r²SCAN run on ZrNi2Si2 (space group No. 139), Ag substituting for Ni, 1 in every 10 substituted finished: energy of substitution = 2.1 eV
GGA-PBEsol run on Sr5Ge3 (space group No. 140), As substituting for Ge (9-fold site), 1 in every 12 substituted (remark: doubtful: it relaxed to a cell whose proportions differ from the given one's by over 8%) finished: energy of substitution = -1.1 eV